Pt3 S3 Se4 Te1 Ti1 (Cm, #8) was studied in vdW-DF (remark: doubtful: it includes the strain energy of another functional's geometry), where its energy of mixing ΔE_mix (reference states: TiPt3S3Se5 and TiPt3S3Te5, both in space group Cm) equals -2.682 meV/atom.